Simulation summary

Crystal; Symmetry; Case; Theory; Remark; Isotropic hyperfine coupling constant of ¹⁷⁷Hf [MHz]; ¹⁷⁷Hf anisotropic hyperfine parameter b (A∥ = a + 2b) [MHz]
monoclinic hafnium oxide; No. 14; Sn–Nb complex (Sn_Hf–Nb_Hf), charge 0, spin 1/2, about C1 symmetry, nucleus: Hf with 7 O at 2.05 to 2.26 Å, 4.04 Å from the atom with the most spin; HSE06 hybrid DFT; "hardly checked against measurements for such a metal; the isotropic part lacks core polarization"; 5.22; 0.53
ordered Hf₀.₅Zr₀.₅O₂; No. 7; Al–Al complex (Al_Hf–Al_Hf), polar orthorhombic phase, Hf and Zr in alternate (001) planes, charge -1, spin 1/2, about C1 symmetry, nucleus: Hf with 7 O at 2.05 to 2.31 Å, 3.61 Å from the atom with the most spin; HSE06 hybrid DFT; "this charge is never the stable one; the isotropic part lacks core polarization"; -6.96; 0.49